r²SCAN run on MoP in I41md finished: g(E_F) = 0.59 per eV per atom
r²SCAN run on Y3PbC in Pm-3m finished: volume = 24 Å³/atom